Calculated properties

Formula; Space group; Case; Theory; Remark; Density of states within about 0.4 eV of the Fermi level [states/eV per atom]
monoclinic intermetallic ScIrGa2; P21/m, #11; substitutional Ta impurity at the Sc site (Ta_Sc), sublattice concentration 1/8; optPBE-vdW; -; 0.558
Ti2Mo2SSe7; P3m1; neutral Ti vacancy (site 1 of 2), 36-atom cell; rev-vdW-DF2; doubtful: the cells may differ in a second way, such as a distortion that only some of them made, so their differences needn't come from the stated change; 0.348